Calculated properties

r2SCAN gives polar Pca2₁ HfO2 containing In on 6.25% of cation sites together with compensating O-site vacancies on 1.56% of O sites (0% biaxially strained (001) film, disorder represented by a single Hf30In2O63 SQS, concerted polarization flip via Pbcm as the oxygens pass between cations from one side of their plane to the other) (remark: not checked against measurements) a polarization reversal barrier of 191.1 meV per formula unit, an end-point energy difference of the switching path (final minus initial) at fixed dopant arrangement of 11.6 meV per formula unit and a half the switched polarization along c of 69.3 μC/cm2.

rev-vdW-DF2 gives dissociation of adsorbed CH3CHCHC into CH2CHCHC* and H* on Al-terminated Ni2Al3(10-11) (remark: not checked against measurements) a reaction energy relative to isolated adsorbed species, without coadsorbate interactions of -0.33 eV.

r2SCAN predicts that AlAs (F-43m) with Si on 6.25% of the As sites (1.4×10²¹ cm⁻³) (periodic array of neutral dopants, at the undoped r2SCAN lattice, no spin-orbit coupling) (remark: not checked against measurements) has a doping-induced valence band edge shift (aligned at the host cores) of 0.247 eV, a spectral weight retained by the valence band edge of 85 %, a VBM weight on Si of 12 %, a ΔE_CBM (doped minus undoped, host cores aligned) of 0.069 eV, a CBM spectral weight of 99 % and a CBM weight on Si of 2.0 %.

LDA predicts that tetragonal P42/nmc Hf0.5Zr0.5O2 with La and Ta substituting 6.25% and 6.25% of the cations, respectively (εxx = εyy = -2% referred to the polar phase's (001) plane, this phase's own lowest-energy orientation, one SQS realization, Hf14Zr14La2Ta2O64) (remark: the same calculation in r2SCAN+rVV10 missed its lab check) has a ΔE relative to the polar Pca2_1 film of -1.2 meV per formula unit.

LAK on r2SCAN geometries predicts that an In atom (bonded to 6 O; 3.64 Å from the defect) at an O vacancy (charge +2; the missing O was bonded to 1 In, 1 Ga and 1 Zn; nearest metals Ga at 1.8 Å, Zn at 2.1 Å, In at 2.4 Å, Zn at 3.3 Å and In at 3.4 Å) in amorphous In-Ga-Zn oxide (In:Ga:Zn = 5:1:3) (remark: such values missed their lab check, which had only other elements; a learned potential made the glass) has a ¹¹⁵In nuclear quadrupole coupling constant (C_Q) of -201 MHz.

HSE06 predicts that a Si dangling bond (backed by three Si, a centre of the Pb family) with added O near the interface of SiO2 on strained Si0.75Ge0.25(110), lattice-matched in-plane to Si (within Si0.75Ge0.25, 0.8 Å from interface no. 2) (remark: one site in one model; the site was built around H, so may be tight; a lower structure may be missing; the passivant also bonds to other atoms; a nearby site is lower; a lower state of another sort isn't counted; not checked against measurements) has an energy released on binding a free O atom, with the defect in charge state -1 both before and after of 5.18 eV.

LC-ωPBE-D3(BJ)/SMD//B3LYP-D4 predicts that the wet-etch step in which OH⁻(aq) cleaves the Si-Si bond of SiF3-SiF3 (cluster model of Si) (3 additional explicit H₂O, etchant at 1 mol L⁻¹, associative reaction path) (remark: this method missed its lab check; the vibrations don't confirm a saddle) has a free energy of the Si–O bond-forming transition state TS3 relative to the isolated reactants at 25 °C of -52.9 kJ/mol.

PBEsol on r2SCAN geometries gives amorphous TiB2 with one Ti atom replaced by Sb (arithmetic mean over sites) (remark: not checked against measurements; a learned potential made the glass; other atoms move most in some hops; some hops end in hardly any well; sites were chosen for an easy hop of the host's atom) a jump barrier into an adjacent titanium vacancy of 0.86 eV.

ωB97M-V/C-PCM//B3LYP-D4 gives H3PO4-assisted hydrolysis of the Si–N bond in the silicon nitride cluster model Si(NH2)3-NH2 in aqueous solution (3 additional explicit H₂O, etchant at 1 mol L⁻¹, associative reaction path) (remark: this method missed its lab check) a Gibbs free energy change from the separated reactants to the fourth intermediate (an adduct) at 25 °C of -49.6 kJ/mol and a G(TS4) − G(separated reactants) for Si-N cleavage at 25 °C of -19.5 kJ/mol.

PBEsol on rescaled r2SCAN geometries predicts that Br trapped at a vacancy of Rh in RhAl [Pm-3m] (Br next to 8 Al and 6 Rh, including the vacancy's formation, Br taken from HBr with release of H2, removed Rh referred to the pure element) (remark: not checked against measurements) has an E_sol (no ZPE) of 5.85 eV and an energy of dissolution (r2SCAN ZPVE included) of 5.84 eV.

HSE06 on r2SCAN geometries gives MgZnO2 (Pmc2₁) with 6.25% Sb substitution for Mg (1.3×10²¹ cm⁻³) (ordered alloy host, neutral periodic dopants, undoped r2SCAN lattice kept, Wyckoff site symmetry m, no SOC) (remark: not checked against measurements; another form is close in energy, and other methods may prefer it; the valence band edge is ill-defined) a calculated first moment of the second-lowest in-gap impurity band, measured from the VBM of 0.94 eV, a calculated E_min − E_VBM of the second-lowest impurity band in the gap of 0.84 eV, a calculated second-lowest in-gap impurity-band top, E − E_VBM of 0.96 eV, a band filling of the second-lowest impurity band inside the gap of 100 %, a Sb site projection of the second-lowest in-gap defect band of 28 % and a share on Sb's neighbours of the second-lowest impurity band in the gap of 55 %.

HSE06 predicts that Be on C's site next to a vacancy of C in C [Fd-3m] (charge -1, spin 1/2, about Cs symmetry, nucleus: C with 3 C at 1.51 to 1.53 Å, 2.69 Å from the atom with the most spin, mean of 2 alike) has a principal ¹³C hyperfine coupling constant of smallest magnitude of 78.5 MHz, a middle principal component of the carbon-13 HFC tensor (ordered by magnitude) of 78.7 MHz, a ¹³C hyperfine principal value Azz (largest in magnitude) of 134 MHz and a core spin-polarisation contribution to the ¹³C Fermi contact term of -20.2 MHz.

PBEsol on HSE06 geometries predicts that a pair made of a phosphorus-on-indium antisite defect and a phosphorus-on-indium antisite defect in indium phosphide (InP) (charge -1, spin 1/2, about C1 symmetry, nucleus: In with 4 P at 2.54 to 2.66 Å, 4.39 Å from the atom with the most spin) (remark: this charge is never the stable one; the isotropic part lacks core polarization) has a ¹¹⁵In isotropic hyperfine constant of 413 MHz and an anisotropic ¹¹⁵In hyperfine interaction constant b (A∥ = a + 2b) of 6.90 MHz.

r2SCAN ΔSCF on HSE06 geometries predicts that a Hf atom (bonded to 1 H at 2.06 Å and 7 O at 2.08 to 2.48 Å; bonded to the added H; 4.0 Å into the monoclinic HfO2 from the interface) at interstitial H (charge -1; 4.2 Å into the monoclinic HfO2 from the interface) in a stack of monoclinic HfO2(001)/amorphous SiO2 stack (remark: atoms' shifts narrowly missed their lab check; one small model of the interface; the frozen core made Hf's shifts 21% too large in test molecules) has a Hf 4f binding energy shift with respect to the same atom without the defect of -0.15 eV.

HSE06 on r2SCAN geometries predicts that substitutionally W-doped Zn2SnO4 (P4122) (12.5% of Sn sites, 1.5×10²¹ cm⁻³) (periodically repeated neutral dopants, lattice constants fixed at the undoped r2SCAN values, no SOC) (remark: not checked against measurements) has a calculated Eg (undoped host) of 3.226 eV.

HSE06 gives Mn on Ga's site in zinc-blende GaAs [F-43m] (charge 0, spin 2, about C3v symmetry, nucleus: As with 3 Ga at 2.43 to 2.44 Å and 1 Mn at 2.50 Å, 2.5 Å from the atom with the most spin, mean of 3 alike) (remark: the isotropic part lacks core polarization; in a test radical the isotropic part was over 25% off the all-electron value) a smallest-magnitude principal value of the ⁷⁵As hyperfine tensor of -1.93 MHz, a ⁷⁵As A-tensor principal value (second largest in magnitude) of 7.60 MHz and a ⁷⁵As A-tensor principal value A3 (ordered by increasing magnitude) of 9.62 MHz.